[DFT-PBEsol] LaZrAs (space group P4/nmm), (001) surface, 8.2 Å film: surface energy γ = 0.73 J/m²
[SevenNet-0 (machine-learned potential)] orthorhombic Ir₅Al₆ (space group Immm), (001) slab, t_film = 6.3 Å: surface energy γ = 1.78 J/m²
[MACE-MPA-0 (machine-learned potential)] CaMg3Zn (space group P21/m), (010) surface, 8.5 Å film: surface energy γ = 0.70 J/m²
[DFT (LDA)] tetragonal GaP (space group P4₂/mnm), (100) slab, t_film = 13.3 Å (remark: doubtful: it includes the strain energy of another functional's geometry): surface energy γ = 0.65 J/m²; vs expt.: GaP (F-43m): surface energy 2.6 J/m² (single crystal, (100) face, indentation bend fracture)
[vdW-DF3-opt1] monoclinic CsRb₂LaF₆ (space group C2/m), (010) slab, t_film = 14.0 Å (remark: doubtful: it includes the strain energy of another functional's geometry): surface energy γ = 0.23 J/m²
[HSE12s] cubic RhSn₂ (space group Fm3̄m), (311) slab, t_film = 11.4 Å (remark: doubtful: it includes the strain energy of another functional's geometry): surface energy γ = 1.15 J/m²
[HSE12s] monoclinic K₂Se₅ (space group C2/m), (110) slab, t_film = 12.3 Å (remark: doubtful: it includes the strain energy of another functional's geometry): surface energy γ = 0.10 J/m²
[DFT-PBEsol] La2NiTiO6 (space group P21/c), (010) surface, 5.5 Å film: surface energy γ = 1.11 J/m²
[DFT-PBEsol] tetragonal KCaAs (space group P4/nmm), (100) slab, t_film = 12.7 Å: surface energy γ = 0.52 J/m²
[DFT-HSE06] Au5Ga2Ge2 (space group C2/m), (100) surface, 10.7 Å film (remark: doubtful: it includes the strain energy of another functional's geometry): surface energy γ = 0.61 J/m²
[r²SCAN+D3(BJ)] TiPdIn (space group P63/mmc), (10-10) surface, 12.0 Å film: surface energy γ = 2.09 J/m²
[DFT-r2SCAN] V11Pt (space group Immm), (001) surface, 6.2 Å film: surface energy γ = 3.16 J/m²
[PET-OMat-S (machine-learned potential)] PrCrO4 (space group I41/amd), (100) surface, 7.2 Å film: surface energy γ = 0.40 J/m²
[DFT-r2SCAN] trigonal MgSc₃In₂ (space group P3̄m1), (101̄0) slab, t_film = 4.3 Å: surface energy γ = 1.27 J/m²
[EAM (force field)] rhombohedral W₆Ag (space group R3̄), (101̄0) slab, t_film = 10.3 Å: surface energy γ = 2.08 J/m²
[DFT (LDA)] Sc3GeTe2 (space group Fddd), (001) surface, 12.0 Å film (remark: doubtful: it includes the strain energy of another functional's geometry): surface energy γ = 1.51 J/m²
[DFT-HSE06] HfRh3Ge2 (space group P63/mmc), (10-10) surface, 7.3 Å film (remark: doubtful: it includes the strain energy of another functional's geometry): surface energy γ = 2.06 J/m²
[vdW-DF3-opt1] cubic MgZrIrAl (space group F4̄3m), (110) slab, t_film = 4.5 Å (remark: doubtful: it includes the strain energy of another functional's geometry): surface energy γ = 1.54 J/m²
[DFT-PBEsol] tetragonal Ti₄CrGa₃ (space group I4/mmm), (100) slab, t_film = 10.7 Å: surface energy γ = 1.92 J/m²
[WC] orthorhombic MgCd₂S₃ (space group Cmc2₁), (010) slab, t_film = 3.5 Å (remark: doubtful: it includes the strain energy of another functional's geometry): surface energy γ = 0.43 J/m²
[DFT-HSE06] β-MoB (space group Cmcm), (100) slab, t_film = 6.3 Å (remark: doubtful: it includes the strain energy of another functional's geometry): surface energy γ = 4.10 J/m²
[DFT-PBEsol] trigonal PtB (space group P3̄m1), (112̄0) slab, t_film = 9.2 Å: surface energy γ = 2.09 J/m²
[PET-MAD-S 1.6 (machine-learned potential)] NbPt3 (space group Pmmn), (100) surface, 9.1 Å film: surface energy γ = 1.97 J/m²
[WC] monoclinic RbBS₃ (space group P2₁/c), (001) slab, t_film = 5.6 Å (remark: doubtful: it includes the strain energy of another functional's geometry): surface energy γ = 0.33 J/m²
[DFT-HSE06] CuIn2AsTe2 (space group I-4m2), (100) surface, 4.4 Å film (remark: doubtful: it includes the strain energy of another functional's geometry): surface energy γ = 0.32 J/m²
[DFT-PBEsol] MgGaAs (space group C2), (001) surface, 15.0 Å film (remark: doubtful: the cells may differ in a second way, such as a distortion that only some of them made, so their differences needn't come from the stated change): surface energy γ = 0.37 J/m²
[DFT-HSE06] orthorhombic LaTaN₂O (space group Pmc2₁), (110) slab, t_film = 9.9 Å: surface energy γ = 1.72 J/m²
[PET-OMAD-S (machine-learned potential)] L-Mg₂NF, (001) slab, t_film = 5.0 Å: surface energy γ = 0.91 J/m²
[HSEsol] orthorhombic ordered Sb₂Se₁.₅Te₁.₅ (space group Immm), (010) slab, t_film = 9.1 Å (remark: doubtful: it includes the strain energy of another functional's geometry): surface energy γ = 0.18 J/m²
[DFT-PBEsol] rhombohedral Au₄Zn (space group R3̄m), (101̄1) slab, t_film = 5.0 Å: surface energy γ = 0.96 J/m²
[DFT-PBEsol] tetragonal NbW₃Mo₂ (space group P4/mmm), (101) slab, t_film = 12.0 Å: surface energy γ = 3.70 J/m²
[DFT-PBEsol] tetragonal NaAg₂AsO₄ (space group I4̄2m), (100) slab, t_film = 7.4 Å: surface energy γ = 0.64 J/m²